Within LDA, Os4Ga (I4/m) is found to have an average DOS within approximately ±0.4 eV of the Fermi level of 0.974 states/eV per atom.
Within HSE06, Au2MnRhS4 (P2/c) (superlattice with a 2 + 2 repeat) (remark: doubtful: the cell isn't fully relaxed) is found to have an average DOS within approximately ±0.4 eV of the Fermi level of 0.112 states/eV per atom, a spin polarization near the Fermi level of 99.07 % and a maximum site-projected spin moment of 3.838 Bohr magnetons.
Within MGGAC, Cu2SnSb (P-6m2) is found to have an average DOS within approximately ±0.4 eV of the Fermi level of 0.357 states/eV per atom.
TaMnO2F4 (P4/mmm) (superlattice with a 1 + 1 repeat) was studied in SCAN+rVV10, where its average DOS within approximately ±0.4 eV of the Fermi level equals 0.107 states/eV per atom, its spin polarization near the Fermi level equals 44.79 % and its maximum site-projected spin moment equals 3.600 Bohr magnetons.
Fe2CuCo2NiCd2 (P-4m2) was studied in MGGAC, where its average DOS within approximately ±0.4 eV of the Fermi level equals 0.490 states/eV per atom, its spin polarization near the Fermi level equals -43.23 % and its maximum site-projected spin moment equals 3.089 Bohr magnetons.
Within HSE06, ordered Ti3Te0.5S0.5 (C2/m) (superlattice with a 2 + 2 repeat) is found to have an average DOS within approximately ±0.4 eV of the Fermi level of 0.531 states/eV per atom.
YCu3As2 (P-3m1) was studied in HSE06, where its average DOS within approximately ±0.4 eV of the Fermi level equals 0.046 states/eV per atom.
Within LDA, ordered Hf1.5Ti1.5Au (Pmma) (superlattice with a 2 + 2 repeat) is found to have an average DOS within approximately ±0.4 eV of the Fermi level of 0.960 states/eV per atom.